{"formula": "orthorhombic AgCuS (001) with a hexagonal AuSn (0001) overlayer", "xc": "r2SCAN+rVV10", "remark": "this method failed a lab check: work of separation", "work of separation [J/m2]": 1.22}
{"formula": "monoclinic LuTaO4 (010) covered by triclinic HfZrO4 (110) [baddeleyite (110)]", "xc": "r2SCAN+rVV10 with HSE06 band edges", "barrier height for holes going from HfZrO4 to LuTaO4 [eV]": 1.20, "barrier height for electrons going from LuTaO4 to HfZrO4 [eV]": 0.865}
{"formula": "monoclinic BiVO4 (010) with a monoclinic Zn3Mo2O9 (10-2) overlayer", "xc": "r2SCAN+rVV10", "work of separation [J/m2]": 0.637, "shortest interatomic distance across the interface [Å]": 1.98, "interface dipole Δ [eV]": 0.413}
{"formula": "P4mm PbTiO3(100) on F-43m BeSe(110)", "xc": "r2SCAN+rVV10", "work of separation [J/m2]": 0.605, "shortest interatomic distance across the interface [Å]": 1.51, "interface dipole Δ [eV]": -1.47}
{"formula": "monolayer WTe2 stacked on monolayer MoSe2", "xc": "r2SCAN+rVV10", "interlayer binding energy per unit area [meV Å⁻²]": 17.5, "vertical distance between the layers [Å]": 3.69, "interface dipole Δ [eV]": -0.0994}
{"formula": "fcc Al (100) with a rock-salt ErAs (100) overlayer", "xc": "r2SCAN+rVV10", "work of separation [J/m2]": 1.16, "shortest interatomic distance across the interface [Å]": 2.55, "work function of ErAs minus that of Al [eV]": -0.202}
{"formula": "trigonal Mg4Ta2O9 (0001) covered by zinc-blende ZnTe (111)B", "xc": "r2SCAN+rVV10 with HSE06 band edges", "barrier height for holes going from ZnTe to Mg4Ta2O9 [eV]": 2.81, "barrier height for electrons going from Mg4Ta2O9 to ZnTe [eV]": -1.04}
{"formula": "Im-3m Mo(110) on I-42d CuGaSe2(101)", "xc": "r2SCAN+rVV10", "shortest interatomic distance across the interface [Å]": 2.55, "interface dipole Δ [eV]": -0.404}